Calculated properties

Ti3Zr5N8 (P4/mmm, tetragonal), substitutional P impurity at the N site (PN) (site 2 of 5), doped with 12.5% phosphorus / r2SCAN / mean density of states in a window of roughly ±0.4 eV centred on E_F 0.414 states/eV per atom
InCoIrHf(110) surface (F-43m, cubic), d_slab = 4.5 Å / PBEsol / total magnetic moment per atom 0.00 μ_B/atom
Al3MgCa2 (R-3m, rhombohedral), substitutional Sn impurity at the Al site (SnAl), 1-in-24 replacement / r²SCAN+D3(BJ)-ATM / substitution energy E_sub -0.53 eV
SrSiAs2O8 (C2/m, monoclinic) / PBEsol / atomic volume 12.5 Å^3/atom
HfZrTi2As2 (I4mm), neutral Ti-on-Zr antisite, 30-atom cell, from the pure elements / PBEsol / energy of formation 0.60 eV
PdAsS (P213, cubic), substitutional Te impurity at the S site (TeS), 1-in-8 replacement / MACE-MPA-0 (machine-learned potential) / substitution energy E_sub 0.38 eV
CoGeO3 (C2/c), (001) surface, 4.9 Å film / PBEsol / largest single-site spin moment (m_max) 2.448 μ_B
NiCo2Fe5 (Pm, monoclinic), neutral Co vacancy (VCo) (8-fold site), 32-atom host supercell / PBEsol / mean density of states in a window of roughly ±0.4 eV centred on E_F 1.016 states/eV per atom / spin polarization around the Fermi energy -36.59 % / cell spin magnetic moment 65.37 μ_B / largest single-site spin moment (m_max) 2.689 μ_B
Sn4AuPd6Cu(10-10) surface (P-3m1, trigonal), d_slab = 11.7 Å / HSEsol / computed band gap 0.00 eV
CrMoNb2N4 (C2/m, monoclinic), neutral native N interstitial (N_i), 32-atom host supercell / PBEsol (remark: doubtful: the cell isn't fully relaxed) / mean density of states in a window of roughly ±0.4 eV centred on E_F 0.343 states/eV per atom / cell spin magnetic moment 0.044 μ_B / largest single-site spin moment (m_max) 1.750 μ_B
ScYLi2Se4 (P2/m, monoclinic), neutral Li vacancy (VLi) (site 1 of 2), 32-atom host supercell / r2SCAN / mean radial displacement of the defect's first coordination shell (positive outward) 0.045 Å / maximum host-atom displacement 0.050 Å
In4Rh3La (Im-3m, cubic) / LDA (VWN) / mean density of states in a window of roughly ±0.4 eV centred on E_F 1.195 states/eV per atom
Li2NiO6I (R3), neutral Li-on-I antisite, 40-atom cell / r2SCAN (remark: doubtful) / mean density of states in a window of roughly ±0.4 eV centred on E_F 0.158 states/eV per atom / spin polarization around the Fermi energy 2.07 % / cell spin magnetic moment 9.913 μ_B / largest single-site spin moment (m_max) 1.131 μ_B
CoFeSrSi2(100) surface (I-4m2, tetragonal), d_slab = 7.9 Å / PET-OMat-S (machine-learned potential) / surface energy σ 1.46 J/m2
AuCaAs (P63mc, hexagonal), neutral Ca vacancy (VCa), 24-atom host supercell, chemical potentials taken from the elemental phases / SCAN+rVV10 (remark: doubtful) / energy of formation 3.78 eV
BiSn3Sc8 (I4mm, tetragonal) / MACE-MPA-0 (machine-learned potential) / K_0 56 GPa
NaHS (sodium hydrosulfide) (Pmc21, orthorhombic) / PBEsol / atomic volume 21.6 Å^3/atom
K2TlCl3 (Immm), (001) surface, 20.0 Å film / r2SCAN / CBM depth below vacuum 0.95 eV
ZrAg3NaSeS3 (R3m, rhombohedral) / HSE06 / enthalpy of formation -0.89 eV atom⁻¹
Fr2ZnTe2 (C2/c) / HSE06 / computed largest gap near E_F 2.492 eV / computed gap between the highest occupied and lowest unoccupied levels 2.492 eV
Au2MgCaBa (I-4m2, tetragonal), substitutional Cd impurity at the Mg site (CdMg), 1-in-5 replacement / r2SCAN / lattice parameter a 4.607 Å / lattice parameter c 13.20 Å / mean dopant-site bond length (CN = 8) 3.137 Å / ΔV/V (per-atom volumes) -0.118 %
ZnNi8Ir2 (C2/m, monoclinic) / PBEsol / mean density of states in a window of roughly ±0.4 eV centred on E_F 1.518 states/eV per atom / Hill shear modulus 105.4 GPa / Young's modulus E in the Hill approximation 276.5 GPa / polycrystalline Poisson's ratio ν (Hill average) 0.312 / longitudinal wave speed c_L in a polycrystal 5.592 km s⁻¹ / polycrystalline transverse sound velocity 2.925 km s⁻¹
Cu2Sb2Se5, neutral Sb vacancy (VSb) in a sheet, 36-atom host supercell / r2SCAN / mean density of states in a window of roughly ±0.4 eV centred on E_F 0.451 states/eV per atom
Ru3Sc3Ge2Si(10-10) surface (P-62m, hexagonal), d_slab = 6.0 Å / r2SCAN / E_vac − E_F 3.92 eV